Calculated properties

compound, case, theory, remark, segregation energy from the fifth atomic layer to the top atomic layer (a site that bears an adatom) (negative if favourable) [eV], fifth-to-third atomic layer segregation energy ΔE_seg (negative when energetically favored) [eV]
H-passivated GaN(0001) (2×2) surface with N adatoms, "neutral Be atom on Ga's site, 1.05 nm² surface cell", RPBE//r²SCAN+rVV10, r2SCAN+rVV10 missed its lab check; includes a rearrangement of the surface; may include the trapping of the dopant's carrier; the polar slab has an unscreened field, -0.41, -0.69